Calculated properties

Calculations on H_i in ordered Ga1.75Al0.25O3 (#2) with DD-RSH-CAM yield a transition level above valence band (+1/-1) of 5.50 eV and a transition level below conduction band (+1/-1) of 0.45 eV.